First-principles data

Q: What does hybrid DFT (HSE06) give for a neutral Al vacancy (site 4 of 4) in NbMoAg2Al4 (Pmm2, #25) (32-atom supercell, referenced to the pure elements) (remark: doubtful: it includes the strain energy of another functional's geometry)?
A: The defect formation energy is 3.03 eV.

Q: What does DFT (LDA) give for a neutral Ag interstitial in CaPd2Ag4 (I4/mmm) (28-atom cell, from the pure elements) (remark: doubtful: it includes the strain energy of another functional's geometry)?
A: The defect formation energy is 2.04 eV.

Q: What does TM give for the neutral H<sub>i</sub> defect in Pt<sub>5</sub>AgSi (P4/mmm) (28-atom cell, chemical potentials of the pure elements) (remark: doubtful: it includes the strain energy of another functional's geometry)?
A: The defect formation energy is 0.08 eV.

Q: What does r²SCAN+D4 give for the neutral V<sub>Ga</sub> defect in Ga<sub>2</sub>S<sub>2</sub>Se (I4<sub>1</sub>md) (40-atom cell, chemical potentials of the pure elements) (remark: doubtful: it includes the strain energy of another functional's geometry)?
A: The defect formation energy is 3.85 eV.

Q: What does DFT (PBEsol) give for the neutral V<sub>La</sub> defect in LaY<sub>4</sub> (R-3m) (Y-rich limit, 35-atom supercell)?
A: The defect formation energy is 1.85 eV.

Task: estimate the MS-B86bl result for the neutral Sb<sub>Ge</sub> defect in GaGeSb (P-3m1) (24-atom cell, chemical potentials of the pure elements) (remark: doubtful: it includes the strain energy of another functional's geometry).
Answer: defect formation energy 0.71 eV

Task: estimate the rev-vdW-DF2 result for a neutral Te vacancy (site 1 of 3) in Hf5Se7Te3 (P3m1) (45-atom cell, from the pure elements) (remark: doubtful: it includes the strain energy of another functional's geometry).
Answer: defect formation energy 3.06 eV

Q: What does DFT (LDA) give for a neutral N interstitial in GaAl4B3N8 (Cm) (48-atom cell, from the pure elements) (remark: doubtful: it includes the strain energy of another functional's geometry)?
A: The defect formation energy is 1.26 eV.

Task: estimate the rVV10 result for a neutral W-on-Te antisite (site 1 of 4) in WMo3S4Te4 (Cm) (24-atom cell, from the pure elements).
Answer: defect formation energy 4.11 eV

Task: estimate the hybrid DFT (HSE06) result for a neutral Cu interstitial in Ba2CuAuO4 (P4/mmm) (32-atom cell, from the pure elements) (remark: doubtful: it includes the strain energy of another functional's geometry).
Answer: defect formation energy -1.76 eV

Task: estimate the DFT (r2SCAN) result for the neutral Mg<sub>Rh</sub> defect in Mg<sub>2</sub>RhIn<sub>3</sub> (Pmma) (24-atom cell, chemical potentials of the pure elements) (remark: doubtful).
Answer: defect formation energy 2.23 eV

Task: estimate the PBEsol+D3(BJ) result for the neutral V<sub>As</sub> defect (site 1 of 4) in ordered In<sub>0.5</sub>Ga<sub>0.5</sub>As (R3) (32-atom cell, chemical potentials of the pure elements) (remark: doubtful: it includes the strain energy of another functional's geometry).
Answer: defect formation energy 2.78 eV

Q: What does DFT (r2SCAN) give for the neutral V<sub>In</sub> defect (site 2 of 3) in ScCu<sub>4</sub>In<sub>3</sub>O<sub>8</sub> (P2/m) (32-atom cell, chemical potentials of the pure elements)?
A: The defect formation energy is 6.44 eV.

Task: estimate the DFT (LDA) result for a neutral V-on-W antisite (next to 4 S and 2 Se) in W3VS7Se (Pm) (24-atom cell, from the pure elements) (remark: doubtful: it includes the strain energy of another functional's geometry).
Answer: defect formation energy -0.03 eV

Task: estimate the r²SCAN+D3(BJ) result for the neutral V<sub>N</sub> defect in ordered Hf<sub>0.5</sub>Zr<sub>0.5</sub>N (Pmmn) (32-atom cell, chemical potentials of the pure elements).
Answer: defect formation energy 3.88 eV

Q: What does MACE-MPA-0+D3(BJ) (machine-learned potential) give for the neutral V<sub>Ta</sub> defect in TaS<sub>2</sub>H (R3m) (28-atom cell, chemical potentials of the pure elements)?
A: The defect formation energy is 6.33 eV.

Q: What does DFT (PBEsol) give for the neutral V<sub>B</sub> defect (site 2 of 2) in Ga<sub>3</sub>B<sub>2</sub>P<sub>5</sub> (R3m) (30-atom cell, chemical potentials of the pure elements)?
A: The defect formation energy is 1.49 eV.

Task: estimate the PET-OMat-S (machine-learned potential) result for the neutral V<sub>P</sub> defect (site 1 of 5) in In<sub>5</sub>GaP<sub>5</sub>As (Pmm2) (24-atom cell, chemical potentials of the pure elements).
Answer: defect formation energy 2.05 eV

Q: What does hybrid DFT (HSE06) give for the neutral V<sub>Pd</sub> defect (site 1 of 4) in ordered Ba<sub>0.25</sub>Ca<sub>0.75</sub>Pd<sub>2</sub> (P3m1) (36-atom cell, chemical potentials of the pure elements) (remark: doubtful: it includes the strain energy of another functional's geometry)?
A: The defect formation energy is 1.52 eV.

Q: What does PET-OMat-S (machine-learned potential) give for a neutral Pd-on-Ni antisite in SrPdNiZn (R3m) (32-atom cell, from the pure elements)?
A: The defect formation energy is -0.81 eV.

Q: What does DFT (PBEsol) give for a neutral In vacancy (site 1 of 4) in In2AlAsSb2 (Pm) (24-atom cell, from the pure elements) (remark: doubtful)?
A: The defect formation energy is 1.78 eV.

Task: estimate the DFT (r2SCAN) result for a neutral Sb-on-Te antisite (site 1 of 5) in TlGe3SbTe5 (Cm) (30-atom cell, from the pure elements).
Answer: defect formation energy 0.81 eV

Task: estimate the DFT (r2SCAN) result for a neutral Ir vacancy in Ca2Ir3O8 (R-3m) (26-atom cell, from the pure elements).
Answer: defect formation energy 3.11 eV

Task: estimate the mBEEF result for the neutral As<sub>Mn</sub> defect (site 1 of 2) in LiMnAsO<sub>5</sub> (P-1) (32-atom cell, chemical potentials of the pure elements) (remark: doubtful: it includes the strain energy of another functional's geometry).
Answer: defect formation energy 2.14 eV

Task: estimate the DFT (r2SCAN) result for a neutral Be vacancy (site 1 of 2) in Be2Cd2Zn3S7 (Cm) (42-atom cell, from the pure elements).
Answer: defect formation energy 4.72 eV

Q: What does hybrid DFT (HSE06) give for the neutral V<sub>Fe</sub> defect (next to 4 Fe, 6 Ni and 2 Pt) in Fe<sub>6</sub>PtNi<sub>5</sub> (Cmmm) (36-atom cell, chemical potentials of the pure elements) (remark: doubtful: it includes the strain energy of another functional's geometry)?
A: The defect formation energy is 1.21 eV.

Task: estimate the rVV10 result for the neutral Mn<sub>i</sub> defect in MnAt<sub>2</sub> (C2/m) (Mn-rich limit, 36-atom supercell).
Answer: defect formation energy 2.25 eV

Q: What does DFT (r2SCAN) give for a neutral Te vacancy (site 1 of 3) in Zn8SSeTe6 (Pmm2) (32-atom cell, from the pure elements)?
A: The defect formation energy is 3.35 eV.

Q: What does DFT (PBEsol) give for the neutral V<sub>C</sub> defect in Al<sub>4</sub>CN<sub>2</sub>O (I-42m) (40-atom cell, chemical potentials of the pure elements)?
A: The defect formation energy is 3.65 eV.

Q: What does hybrid DFT (HSE06) give for a neutral Be-on-As antisite in K4BeAs2 (R-3m) (49-atom cell, from the pure elements) (remark: doubtful: it includes the strain energy of another functional's geometry)?
A: The defect formation energy is 4.77 eV.

Q: What does DFT (PBEsol) give for a neutral Rh vacancy in EuRhAl4Si2 (P4/mmm) (32-atom cell, from the pure elements)?
A: The defect formation energy is 3.95 eV.

Task: estimate the PET-OMAD-S (machine-learned potential) result for the neutral V<sub>Na</sub> defect in NaAlSi (P4/nmm) (24-atom cell, chemical potentials of the pure elements).
Answer: defect formation energy 1.00 eV